At the r²SCAN level, the substitutional-interstitial Ti-H pair (Ti on the Rh site) in Rh (space group Fm3̄m) (108-site cell, d_pair = 1.90 Å, 3 host neighbors in common, CN(H–Rh) = 3) shows a relaxation volume change ΔV_rel on pairing of 1.0 Å3, a maximum host-atom displacement of 0.10 Å, a q_Bader(Ti) of 1.54 e, a d_min(Ti-Rh) of 2.60 Å, an offset Δr(Ti) from the lattice site of 0.11 Å and a q_Bader(H) of -0.23 e. According to r²SCAN, the defect pair of molybdenum and off-center fluorine, each replacing one ruthenium atom, in Ru (space group P6₃/mmc) (96-site cell, d_pair = 3.20 Å, site-to-site distance 2.65 Å, no host neighbors in common, CN(F–Ru) = 3) has a relaxation volume change ΔV_rel on pairing of -0.1 Å3, a maximum host-atom displacement of 0.07 Å, a q_Bader(Mo) of 0.81 e, a d_min(Mo-Ru) of 2.65 Å, an offset Δr(Mo) from the lattice site of 0.07 Å and a q_Bader(F) of -0.68 e.